Simulation summary

| compound | symmetry | case | method | remark | result |
|---|---|---|---|---|---|
| LiSrBi | P4/nmm | (100) surface, 4.8 Å film | r²SCAN | - | conduction band minimum below the vacuum level 2.33 eV |
| monoclinic TaRbP₂O₈ | C2/m | neutral Ta self-interstitial (Taᵢ), 36-atom supercell | r²SCAN | - | net spin magnetisation per cell 1 μB |
| trigonal Hg₂CdMgSe₄ | P3m1 | - | r²SCAN | - | theoretical widest DOS gap near the Fermi level EF 0.278 eV; theoretical HOMO-LUMO energy gap ΔEHL 0.278 eV |
| rhombohedral AuBa₂N | R3̄m | - | PBEsol+D3(BJ) | - | theoretical widest DOS gap near the Fermi level EF 0.556 eV; theoretical HOMO-LUMO energy gap ΔEHL 0.556 eV |
| tetragonal CuScOS | P4/nmm | - | MACE-MPA-0+D3(BJ) (machine-learned potential) | - | Hill-averaged shear modulus GH 50.61 GPa; E_VRH 133.8 GPa; C11 227.2 GPa; C12 103.3 GPa; C13 88.57 GPa; C33 145.2 GPa |
| Chevrel-phase SnMo₆Se₈ | - | Sb substitutional on Sn (SbSn), site fraction 1/4 | r²SCAN | - | lattice parameter a 9.626 Å; unit-cell parameter c 11.89 Å; average nearest-neighbor distance at the 8-coordinate dopant site 3.105 Å; relative change in volume per atom -0.456 % |
| monoclinic Zn₂Pb₃S₂Te₃(010) surface | Cm | film 6.1 angstroms in thickness | HSE | - | conduction band minimum below the vacuum level 4.48 eV |
| orthorhombic RhZr₃N | Cmcm | - | PET-MAD-S 1.6 (machine-learned potential) | - | wavenumber of the lowest-lying optical phonon at the Brillouin zone centre (negative if imaginary) 72.99 cm-1 |
| monoclinic Al₃GaIn₂Sb₆ | Pm | neutral O interstitial (Oᵢ), 24-atom host supercell, chemical potentials taken from the elemental phases | r²SCAN+rVV10 | doubtful: it includes the strain energy of another functional's geometry | E_f -2.23 eV |
| rhombohedral Gd₃MgO | R3̄m | Cd substitutional on Mg (CdMg), site fraction 1/6 | HSE | - | net spin magnetisation per cell 0.005 μB; highest spin magnetic moment among all atomic sites 7.114 μB |
| TiZrHf₂Te₈ | - | neutral Hf monovacancy (VHf) in a sheet, 36-atom supercell | GGA-PBEsol | - | electron work function 5.10 eV |
| tetragonal In₅AgMg₄ | P4/mmm | - | HSE | - | theoretical VBM–CBM gap 0.00 eV |
| cubic SiGeC₄N₈ | P4̄3m | - | r²SCAN | doubtful | effective mass of electrons 1.13 m₀ |
| monoclinic HgCa₂Br₆ | C2/m | neutral Hg self-interstitial (Hgᵢ), 27-atom supercell | HSE06+D3(BJ) | - | theoretical HOMO-LUMO energy gap ΔEHL 1.816 eV |
| Cs2BaCd2Te4 | C2/m | - | PET-OMat-S (machine-learned potential) | - | Hill-averaged shear modulus GH 8.09 GPa; E_VRH 20.25 GPa; ν_VRH 0.251; polycrystalline longitudinal sound velocity 2.248 km/s; polycrystalline transverse sound velocity 1.296 km/s; θD from the mean sound velocity 121.7 K |
| LaRuPdSi2 | I-4m2 | (100) surface, 8.2 Å film | r²SCAN+SOC | doubtful: it includes the strain energy of another functional's geometry | specific surface energy 1.57 J/m2 |
| triclinic SnGe₃Se₄S₄ | P1 | - | B3PW91 | doubtful: it includes the strain energy of another functional's geometry | alloy formation enthalpy from the Pc parent compounds GeSeS and SnSeS -2.339 meV atom⁻¹ |
| monoclinic CrRbCl₃ | C2/c | - | LDA | not the ground state | highest spin magnetic moment among all atomic sites 3.809 μB |
| trigonal NbTaCAs | P3̄m1 | Ge substitutional on As (GeAs), site fraction 1/8 | HSE | - | energy of substitution 0.62 eV |
| monoclinic CoAuS₂ | P2/c | - | r²SCAN | - | ΔEf -0.40 eV/atom |
| monoclinic SnZn₃Pd₄La₄ | Pm | - | r²SCAN+SOC | - | near-Fermi-level density of states (DOS, window half-width ≈ 0.4 eV) 0.526 states/eV per atom |
| Ag2Ga2GeO6 | C2/m | - | MACE-MPA-0 (machine-learned potential) | - | Hill-averaged shear modulus GH 39.44 GPa; E_VRH 105.4 GPa; largest normal-mode wavenumber at the simulation cell's Brillouin-zone center 613.6 cm-1; ν_VRH 0.336; polycrystalline longitudinal sound velocity 5.186 km/s; polycrystalline transverse sound velocity 2.579 km/s |
| orthorhombic CoTi₃ | Cmcm | neutral O interstitial (Oᵢ), 24-atom host supercell, Co-rich regime | r²SCAN+rVV10 | - | E_f -3.90 eV |
| Y2Co12P7 | P-6 | Ta substituting for Y (15-fold site), 1 in 4 | BEEF-vdW | - | near-Fermi-level density of states (DOS, window half-width ≈ 0.4 eV) 0.703 states/eV per atom; spin polarisation near the Fermi level -17.79 %; highest spin magnetic moment among all atomic sites 1.016 μB |
| cinnabar (mercury sulfide) | P3₂21 | Cr substitutional on Hg (CrHg), site fraction 1/12 | rev-vdW-DF2+U | - | net spin magnetisation per cell 4.001 μB; highest spin magnetic moment among all atomic sites 3.712 μB |
| NaGdSe2 | R-3m | (11-20) surface, 8.3 Å film | HSE | - | theoretical VBM–CBM gap 2.66 eV |
| orthorhombic Cu₅Au(100) surface | Cmmm | film 3.7 angstroms in thickness | r²SCAN | - | mean nearest-neighbour distance 2.482 Å; slab thickness d between the centres of the outermost atoms 2.216 Å; minimum distance between any two atoms 2.425 Å |
| orthorhombic HgCd₂S₃(010) surface | Cmc2₁ | film 3.6 angstroms in thickness | TM | - | theoretical minimum direct band gap 1.734 eV |
| tetragonal MnRb₂F₅ | P4/mmm | Ge substitutional on Mn (GeMn), site fraction 1/4 | r²SCAN | doubtful: the moment doesn't fit the electron count, so bands are partly filled on this k-mesh | net spin magnetisation per cell 4.884 μB; highest spin magnetic moment among all atomic sites 4.264 μB |
| cubic VNaRb₂F₆ | Fm3̄m | neutral Rb monovacancy (v_Rb), 30-atom host supercell, chemical potentials taken from the elemental phases | r²SCAN | doubtful: it includes the strain energy of another functional's geometry | E_f 2.91 eV |
| tetragonal InVSc₂N | P4/mmm | neutral In monovacancy (v_In), 30-atom host supercell, chemical potentials taken from the elemental phases | PET-OMat-S (machine-learned potential) | - | E_f 2.52 eV |
| triclinic ScY₃La₄O₁₂ | P1̄ | - | GGA-PBEsol | - | ΔEf -3.59 eV/atom |